Calculated properties

When Hf₄GaSn (Pbcm, #57) (periodic 2/2 multilayer) is calculated with PBEsol, the formation energy is -0.4 eV per atom.

When FeIr₂Co (P4/mmm, #123) is calculated with RPA@PBEsol (remark: doubtful: it includes the strain energy of another functional's geometry), the formation energy is 0.0 eV per atom.